crystal  symmetry  case  functional  mean energy of the phonons coupled to hole capture by a centre of charge -1 [meV]
orthorhombic MgCu2SiSe4  Pmn21  Cr_Mg center  DD-RSH-CAM  36